First-principles data

Calculations on ScAg₂InS₄ [P2/m, #10] with r2SCAN yield a mean distance between the indium site and the 6 closest atoms of 2.625 angstrom.